Computed values

low-density amorphous structure of InGaZnO4 at 5.53 grams per cubic centimetre, O atom (bonded to 2 In and 1 Ga; 3.45 Å from the defect) at an O vacancy holding one H (charge +1; as H on metal; the missing O was bonded to 2 In and 1 Ga; nearest metals Ga at 2.0 Å, In at 2.1 Å, In at 2.7 Å, Ga at 3.0 Å and Zn at 3.3 Å); HSE06 on r2SCAN geometries (remark: such values missed their lab check; a learned potential made the glass); NQCC C_Q for ¹⁷O 5.39 MHz
Si-terminated (112) slab of tetragonal WSi2 with C substituted at one Si site 4.4 Å below the surface; BEEF-vdW on rescaled rev-vdW-DF2 geometries (remark: the same calculation in rev-vdW-DF2 missed its lab check on pure metals); substitution energy E_subst with CH4 gas minus 2 H2 as the C source and solid Si as the Si sink 4.64 eV
chlorine-terminated Si(001)-2×1 surface with SB steps in the rebonded configuration, reaction SiH3(g) + Cl* → SiH3Cl(g) (abstraction by a radical) at a surface Si atom that is rebonded to a step, slab model with a 4.73 nm² lateral cell; rev-vdW-DF2//r2SCAN+rVV10 (remark: r2SCAN+rVV10 missed its lab check on barriers; a barrierless path may exist); E_TS − E(separated reactants) -0.69 eV; backward barrier from the adsorbed products 0.17 eV; overall barrier height, largest energy difference between any state and a later, higher one, counting desorption 0.37 eV
reaction between adsorbed cyclopentadienyl and an adsorbed oxygen atom on iridium (211) giving cyclo[CCHCHCHCH] and OH (both adsorbed); optB88-vdW//rev-vdW-DF2 (remark: not checked against measurements); Δ_rE for separately adsorbed species 0.52 eV
gas-phase oxidative addition CoCp(CO) + H2 → CoH2Cp(CO); CCSD(T)//ωB97X-D3(BJ) (remark: the same calculation in ωB97M-V missed its lab check on transition metals' reaction enthalpies; a large T1 diagnostic); reaction enthalpy ΔH_r (298 K) -81.9 kJ mol⁻¹
clean CoSi2(111) surface with Si–Co–Si trilayer termination, surface Co atom (bonded to 7 Si, and to Se of the adsorbate; 0.5 Å below the adsorbate-free surface's top heavy atom) beside reacted H2Se (split into HSe (on Co and Si) and H (on Co)), θ = 0.91 nm⁻²; r2SCAN ΔSCF on r2SCAN+rVV10 geometries (remark: its lab check passed, but had no case like this; other products may be lower); cobalt 2p3/2 core-electron binding energy shift (ΔCEBE) from the same level in the substrate -0.20 eV; initial-state part of BE(Co 2p3/2) − BE(substrate Co 2p3/2) -0.05 eV; final-state component of the Co 2p3/2 CLS (referenced to the substrate line) -0.15 eV
amorphous AlOF, reaction Al(py)* + 3 F* → Al vacancy + AlF3(py)(g) (py = pyridine) at a top Al atom (originally bonded to 4 F and 2 O), in a rebuilt form of the surface, 1.39 nm² cell; HSE06-D3(BJ)//r2SCAN+rVV10 (remark: not checked against measurements; a state may be metastable; one site of one small amorphous model); ΔE_des of the etch product 4.75 eV
α-cristobalite SiO2(101) with 4.9 single silanols per nm², etch step (*O)Si(OH)3 + H3PO4(g) → *OH + Si(OH)3(OPO(OH)2)(g) (H3PO4 breaking the last Si-O back bond; once the site has reacted with 2 H2O), 1.63 nm² cell; transition-state theory on HSE06-D3(BJ)//r2SCAN+rVV10 with a CCSD(T) cluster correction (remark: r2SCAN+rVV10 missed its lab check on barriers); log10 of the forward rate per vacant site (s⁻¹) from the gas at a reactant partial pressure of 1 Torr and 250 °C -7.8; log10 of the forward rate per vacant site (s⁻¹) from the gas at a reactant partial pressure of 1 Torr and 600 °C -5.0; common logarithm of the rate coefficient in s⁻¹ for crossing the barrier from the adsorbed state at 25 °C -21.5; common logarithm of the rate coefficient in s⁻¹ for crossing the barrier from the adsorbed state at 250 °C -7.1; common logarithm of the rate coefficient in s⁻¹ for crossing the barrier from the adsorbed state at 600 °C 0.6